Calculated properties

crystal & case & theory & remark & result \\
\hline
bare (0001) β-Si$_{3}$N$_{4}$ & surface Si atom (bonded to 3 N, and to N of the adsorbate; 0.3 Å below the adsorbate-free surface's top heavy atom; one of 3 alike) beside intact adsorbed ZrCp(NMe2)3, coverage 0.67 per nm² & PBEsol ΔSCF on r²SCAN+rVV10 geometries & its lab check passed, but had no case like this; the surface is metastable, as it has a lower form; partly dissociated, with a bond stretched by over 18% & Si 2p3/2 binding energy (referenced to the vacuum level of the adsorbate-free surface, calibrated to one measured line) 106.94 eV; ΔBE(Si 2p3/2) vs. the substrate peak 0.21 eV \\
F-covered Si(100)-p(2×1) with all dimers doubly occupied (one F per dimer Si) & surface Si atom (bonded to F and 2 Si, and to O of the adsorbate; 1.4 Å below the adsorbate-free surface's top heavy atom) beside reacted CO2 (inserted into a surface Si-Si bond), coverage 0.85 per nm² & r²SCAN ΔSCF on r²SCAN+rVV10 geometries & other products may be lower & Si 2p3/2 binding energy (referenced to the vacuum level of the adsorbate-free surface, calibrated to one measured line) 107.59 eV; ΔBE(Si 2p3/2) vs. the substrate peak 2.05 eV; Si 2p3/2 BE shift from the substrate line (initial-state part only) 1.21 eV; Si 2p3/2 final-state shift vs. the substrate line 0.84 eV \\
low-cristobalite SiO$_{2}$ (101) facet terminated by single silanols at 4.9/nm² & Si atom (in C2H7O3Si; bonded to O and 2 C, and to O of the surface) of the adsorbed product of the step O-SiHMe2* + O3 → O-SiMe2(OOOH)* (earlier: SiH2Me2 binds at O-H and loses H as H2), coverage 0.61 per nm² & r²SCAN ΔSCF on r²SCAN+rVV10 geometries & its lab check passed, but had no case like this; the product may have lower forms & Si 2p3/2 binding energy (referenced to the vacuum level of the adsorbate-free surface, calibrated to one measured line) 107.15 eV; ΔBE(Si 2p3/2) vs. the substrate peak -1.49 eV; Si 2p3/2 BE shift from the substrate line (initial-state part only) -1.31 eV; Si 2p3/2 final-state shift vs. the substrate line -0.18 eV \\